Q: What does r2SCAN give for an O atom (bonded to 4 In; 3.86 Å from the defect) at an O vacancy holding two H (charge 0; as two H on metals; the missing O was bonded to 4 In; nearest metals In at 1.8 Å, In at 2.4 Å, In at 2.5 Å, In at 3.1 Å and In at 3.7 Å) in amorphous In2O3 (remark: such values missed their lab check; a learned potential made the glass)?
A: The ¹⁷O quadrupolar coupling constant C_Q is -1.28 MHz and the asymmetry parameter of the nuclear quadrupole interaction is 0.68.

Q: What does r²SCAN+rVV10//rev-vdW-DF2 give for adsorbed CHCHCHCHCC on Si-terminated tetragonal WSi₂(112) (remark: the same calculation in rev-vdW-DF2 missed its lab check; the surface itself rearranges)?
A: The formation energy (reference species: CH₄(g), H₂(g)) is 7.91 eV.

Q: What does r²SCAN with half a core hole give for an O atom (neighbours Zn at 1.89 Å (which has 4 O), Ga at 1.97 Å (4 O), In at 2.37 Å (6 O), In at 2.37 Å (6 O); 1.89 Å from the defect) at an O vacancy (charge 0; the missing O was bonded to 1 In and 2 Ga; nearest metals Ga at 1.6 Å, Ga at 1.8 Å, In at 2.3 Å, Zn at 2.9 Å and Zn at 3.0 Å) in InGaZnO₄ in the amorphous state (1 eV broadening, energies calibrated against the measured ZnO peak) (remark: such values missed their lab check; a learned potential made the glass)?
A: The O K-edge onset energy (σ = 0.25 Mb) is 531.14 eV, the O K-edge XAS centroid (528–548 eV) is 538.48 eV, the O K-edge XAS peak position (1st of 4 peaks) is 533.6 eV, the O K-edge NEXAFS peak energy (2nd peak out of 4) is 537.4 eV, the E_peak (O K-edge absorption, peak 3 of 4) is 540.0 eV and the O K-edge XANES peak energy (peak 4 of 4) is 546.7 eV.

Q: What does LDA give for polar orthorhombic (Pca21) HfO2 with Al on 12.5% of the cation sites and compensating vacancies on 3.12% of the O sites, with the dopants filling adjacent cation planes in turn, normal to the polar phase's c axis (stress-free, Hf28Al4O62 cell, single domain, axis 1 the long one and 3 along the polarization as counted from fluorite) (remark: not checked against measurements)?
A: The piezoelectric tensor element e33 is -1.09 C m⁻², the piezoelectric tensor element e31 is -1.40 C m⁻², the piezoelectric tensor element e32 is -1.17 C m⁻², the piezoelectric tensor element e15 is -0.21 C m⁻² and the piezoelectric tensor element e24 is 0.87 C m⁻².